{"formula": "VHf₄S₄Se₆", "sg": "P3m1", "xc": "PBEsol+DMFT", "long-time d-shell moment in the paramagnet (maximum over sites) [μB]": 1.223, "largest instantaneous d-shell magnetic moment [μB]": 2.001, "quasiparticle mass enhancement factor m*/mb": 2.120}
{"formula": "Mg₂CdZnTe₄", "sg": "C2", "xc": "r²SCAN", "average volume per atom [Å^3/atom]": 32.7}
{"formula": "Lu₃ScSb₄", "sg": "Pm-3m", "case": "-3% strain applied along the [111] axis", "xc": "r²SCAN", "stress along the uniaxial loading direction (positive for tension) [GPa]": -1.949}
{"formula": "MoAu₇", "sg": "P-6m2", "xc": "HSE", "average volume per atom [Å^3/atom]": 17.2}
{"formula": "MnNi₂Co", "sg": "I4/mmm", "xc": "GGA-PBEsol", "remark": "without LO-TO splitting", "ω_max(Γ) [cm-1]": 300}
{"formula": "barium rhodate", "sg": "P6₃/mmc", "xc": "MS-B86bl", "remark": "doubtful", "extinction coefficient κ (λ = 193 nm)": 1.132}
{"formula": "IrPd₃", "sg": "Pm-3m", "case": "in the unit cell of IrRh₃", "xc": "PET-OMat-S (machine-learned potential)", "K0 [GPa]": 276}
{"formula": "CrNi3Al2", "sg": "Cmmm", "case": "spins 120° spiral", "xc": "GGA-PBEsol", "theoretical energy gap [eV]": 0.00}
{"formula": "Cu2InBi", "sg": "P4mm", "case": "on the lattice of Ni2InBi", "xc": "HSE", "theoretical energy gap [eV]": 0.00}
{"formula": "TiNb₁₁", "sg": "Immm", "case": "P = 2 GPa", "xc": "GGA-PBEsol", "mean density of states in a window of roughly ±0.4 eV centred on EF [states/eV per atom]": 1.416}
{"formula": "CsRbCd₂Bi₂", "sg": "P4mm", "xc": "PET-MAD-S 1.6 (machine-learned potential)", "remark": "without LO-TO splitting", "ω_max(Γ) [cm-1]": 119}
{"formula": "UBi₂O₆", "sg": "P-3m1", "xc": "r²SCAN", "remark": "without LO-TO splitting", "ω_max(Γ) [cm-1]": 640}